Computed values

ordered Zr2.5Ti0.5N [No. 31] / r²SCAN / E_f: -1.0 eV per atom
BaZnSnSe4 [P4mm] / r²SCAN / net magnetic moment μ: 0.0 Bohr magnetons per atom